DFT results

| crystal | space group | functional | remark | magnetic moment [μB/atom] |
|---|---|---|---|---|
| ThLiH₄ | No. 123 | DFT (r2SCAN) | - | 0.00 |
| LiPt2Bi3 | P-4m2 | DFT (PBE) | - | 0.00 |
| NbSBr | No. 160 | r2SCAN+D4 | - | 0.00 |
| NaAsSe₂ | No. 9 | r2SCAN+rVV10 | - | 0.00 |
| ZrLuGe | No. 129 | DFT (r2SCAN) | - | 0.00 |
| Au₃Rb₇O₂ | No. 139 | r2SCAN+rVV10 | - | 0.00 |
| thallium(I) orthophosphate | No. 44 | r2SCAN+rVV10 | - | 0.00 |
| alpha-sodium manganese dioxide | - | r2SCAN+U | - | 0.00 |
| Ti₃Ba₄O₁₀ | No. 42 | DFT (r2SCAN) | - | 0.00 |
| SnRh₂Lu | No. 225 | DFT (r2SCAN) | - | 0.19 |
| distrontium cuprate | No. 71 | rev-vdW-DF2 | - | 0.00 |
| Bi₂Ni₂Ac | No. 129 | DFT (r2SCAN) | - | 0.00 |
| GaCdPS | No. 160 | DFT (r2SCAN) | - | 0.00 |
| TiCaNa₂O₄ | No. 121 | DFT (r2SCAN) | - | 0.00 |
| Cd2GaTe2Br3 | P3m1 | DFT (r2SCAN) | - | 0.00 |
| Hf2NiRh4Pt | P4/mmm | DFT (r2SCAN) | - | 0.00 |
| RbY3S4 | R-3m | DFT (r2SCAN) | - | 0.00 |
| TcMo₂B₂ | No. 127 | DFT (r2SCAN) | - | 0.00 |
| Bi₂Mg₂Ca | No. 194 | r2SCAN+rVV10 | - | 0.00 |
| Pd₇Li | No. 225 | DFT (r2SCAN) | the magnetic order is undecided | 0.20 |
| Pb₂MgH | No. 164 | DFT (r2SCAN) | - | 0.00 |
| TaGa₃Si₂N₄ | No. 187 | r2SCAN+rVV10 | - | 0.00 |
| silver copper sulfide | No. 63 | DFT (r2SCAN) | - | 0.00 |
| AgTlS | No. 62 | DFT (r2SCAN) | - | 0.00 |
| calcium magnesium nitride | No. 164 | DFT (r2SCAN) | - | 0.00 |
| potassium magnesium chloride | No. 127 | DFT (r2SCAN) | - | 0.00 |
| Mo₃P₂S₂ | No. 160 | DFT (r2SCAN) | - | 0.00 |
| mercury(II) hydroxide fluoride | No. 160 | r2SCAN+rVV10 | - | 0.00 |
| Ni₂La₃Ge₂As | No. 166 | DFT (r2SCAN) | the magnetic order is undecided | 0.07 |
| Sr(N3)Cl | P21/m | r2SCAN+rVV10 | - | 0.00 |
| RhLi₂Si | No. 216 | DFT (r2SCAN) | - | 0.00 |
| Pb2GeS3 | P21/m | r2SCAN+rVV10 | - | 0.00 |